Calculated properties

Crystal; Symmetry; Case; measured; Theory; Remark; Result
SnZrSe4; I-4; -; -; TASK; doubtful; harmonic mean of the directional hole effective masses 1.015 mₑ
titanium monoselenide; P63/mmc; -; -; hybrid DFT (HSE06); -; "N(E) within ~0.2 eV of E_F 0.353 states/eV per atom; average Fermi velocity 2.921 10⁵ m/s"
LaCdGa2Al intermetallic; I-4m2; -; -; BEEF-vdW; -; enthalpy of formation -0.4 eV atom⁻¹
TaSiSb; P4/nmm; -; -; DFT-PBEsol; -; V/N 18 Å³ per atom
Ti2S (titanium sulfide); P63/mmc; -; -; rev-vdW-DF2; -; softest optical mode frequency at q = 0 (negative if unstable) 122.5 1/cm
Sr3La3AlGa2Si3; C2; -; -; AM05; -; N(E) within ~0.4 eV of E_F 0.651 states/eV per atom
Ta3WMo2; P4/mmm; -; -; EAM (force field); without LO-TO splitting; highest-frequency Γ mode without LO–TO splitting 210 1/cm
wakefieldite (yttrium orthovanadate); -; -; band gap = 3.7 eV (host lattice of activated phosphor); hybrid DFT (HSE06); -; calculated minimum direct band gap 4.491 eV
SrMn2P2; P-3m1; -; -; PET-OMat-S (machine-learned potential); -; enthalpy of formation -0.7 eV atom⁻¹
Sr4ZnIn; P4/mmm; +1.2% uniaxial strain along [001]; -; hybrid DFT (HSE06); -; calculated bandgap energy 0.0 eV
SrBaF4; R-3m; -; -; DFT (r2SCAN); -; enthalpy of formation -4.2 eV atom⁻¹
RuAl7 intermetallic; Cmmm; -; -; HISS; -; calculated bandgap energy 0.0 eV
BaSnN2 (barium tin nitride); I-42d; -; -; DFT-PBEsol; -; calculated minimum direct band gap 1.498 eV
Ba2MgAu intermetallic; P3m1; -; -; SG4; doubtful; average Fermi velocity 2.381 10⁵ m/s
NbIr5 intermetallic; Cmmm; -; -; MACE-MPA-0 (machine-learned potential); -; softest optical mode frequency at q = 0 (negative if unstable) 94.75 1/cm
BiInF4; C2/c; on the lattice of LuInF4; -; DFT-PBEsol; without LO-TO splitting; highest-frequency Γ mode without LO–TO splitting 471 1/cm